{"formula": "TiCr3Pd12", "sg": "P4/mmm", "xc": "r2SCAN", "electrons per atom (filled shells, Ti 3d)": 2.6, "band centre from the Fermi level (filled shells, Ti 3d) [eV]": -2.66, "electrons per atom (filled shells, Cr 3d)": 4.8, "band centre from the Fermi level (filled shells, Cr 3d) [eV]": -1.80, "electrons per atom (filled shells, Pd 4d)": 9.3, "band centre from the Fermi level (filled shells, Pd 4d) [eV]": -2.90}
{"formula": "MgMnCu₄Ga₂", "sg": "P4/mmm", "xc": "r2SCAN", "electrons per atom (filled shells, Ga 4p)": 3.2, "band centre from the Fermi level (filled shells, Ga 4p) [eV]": -3.61}
{"formula": "CeAu₂Si₂", "sg": "I4/mmm", "xc": "r2SCAN", "electrons per atom (filled shells, Ce 5d)": 2.3, "band centre from the Fermi level (filled shells, Ce 5d) [eV]": -3.02, "electrons per atom (filled shells, Ce 4f)": 1.2, "band centre from the Fermi level (filled shells, Ce 4f) [eV]": -0.37, "electrons per atom (filled shells, Au 5d)": 9.6, "band centre from the Fermi level (filled shells, Au 5d) [eV]": -5.63}
{"formula": "Li2CaSn", "sg": "Fm-3m", "xc": "r2SCAN", "electrons per atom (filled shells, Sn 5s)": 1.6, "band centre from the Fermi level (filled shells, Sn 5s) [eV]": -7.77, "electrons per atom (filled shells, Sn 5p)": 4.4, "band centre from the Fermi level (filled shells, Sn 5p) [eV]": -2.34}